Simulation summary

formula & space group & system & theory & remark & work function [eV] & experiment \\
\hline
(112̄0) trigonal Pt₇Ni₂ surface & P3̄1m & d_slab = 7.1 Å & r²SCAN & - & 5.38 & - \\
(110) tetragonal Zr₂InAl surface & P4/mmm & d_slab = 6.5 Å & TASK & doubtful: the run may have ended in a false, metastable or unconverged electronic or spin state & 3.45 & - \\
MgYCu2 & Fm-3m & (110) surface, 11.6 Å film & PBEsol & - & 3.28 & - \\
(100) tetragonal AuAgIn surface & P4/nmm & d_slab = 8.9 Å & PBEsol & - & 4.34 & - \\
(100) monoclinic HfZr₅N₅ surface & C2/m & d_slab = 9.6 Å & BEEF-vdW & - & 3.25 & - \\
(101̄0) rhombohedral Ba₂Pt₂Al surface & R3̄m & d_slab = 7.5 Å & PBEsol & - & 2.91 & - \\
Ba2AuCu & Amm2 & (010) surface, 4.5 Å film & AM05 & - & 0.93 & - \\
(001) monoclinic BaIn₃Bi₂ surface & C2/m & d_slab = 7.9 Å & PBEsol & - & 2.97 & - \\
(001) monoclinic Mn₂Ni₄Zn₃ surface & C2/m & d_slab = 7.4 Å & HSE06 & doubtful & 4.09 & - \\
(100) tetragonal CuO surface & I4/m & d_slab = 10.3 Å & WC & - & 5.01 & CuO (tenorite, C2/c): work function = 5.3 eV \\
Y4PdNi & C2/c & (001) surface, 5.1 Å film & PBEsol & - & 2.95 & - \\
(112̄0) hexagonal Ni₃C surface & P6₃22 & d_slab = 6.8 Å & PBEsol & - & 4.67 & - \\